DFT results

| Compound | Space group | Functional | Onset of direct absorption at 1 per μm [eV] | Calculated onset above band gap [eV] | Onset of direct absorption at 10 per μm [eV] | Direct absorption at 589 nm [per μm] | Efficiency of an ideal solar cell 0.5 μm thick by direct absorption [%] |
|---|---|---|---|---|---|---|---|
| PbVO2(SeO3)F | Pbca | r2SCAN shifted to the HSE06 gap | 4.09 | 0.04 | 4.23 | 0.00 | 0.0 |
| K3NaMgCl6 | R-3c | r2SCAN+rVV10 shifted to the HSE06 gap | 6.72 | 0.08 | 7.39 | 0.00 | 0.0 |
| Sr2MgPuO6 | P21/c | r2SCAN shifted to the HSE06 gap with spin–orbit coupling | 3.75 | 0.08 | 5.35 | 0.00 | 0.4 |
| BaCaZr2O6 | Cmmm | r2SCAN shifted to the HSE06 gap | 5.12 | 0.46 | 5.61 | 0.00 | 0.0 |